Computed values

Formula & Case & Functional & Remark & ΔE_ads (negative means binding) [eV] \\
\hline
C2H4 adsorbed on bare In0.5Ga0.5As(110) & coverage 0.69 per nm², intact & ωB97M-V//r²SCAN+rVV10 & the same calculation in r2SCAN+rVV10 missed its lab check; the alloy is an ordered stand-in & -0.61 \\
NH2 on α-SiO2(0001) (quartz) with 9.7 F/nm² & molecular adsorption, coverage 0.70 nm⁻² & RPBE-D3//r²SCAN+rVV10 & not checked against measurements & -0.27 \\
MeOH adsorbed on Ge(100)-(2×1), with one SH and one H on each dimer, and every SH on the same side of the row & molecular adsorption, coverage 0.78 nm⁻² & rev-vdW-DF2//r²SCAN+rVV10 & not checked against measurements & -0.49 \\
B2H6/GaAs(110) adsorption system with a bare substrate & molecular adsorption, coverage 0.74 nm⁻² & RPBE-D3//r²SCAN+rVV10 & the same calculation in r2SCAN+rVV10 missed its lab check & -0.26 \\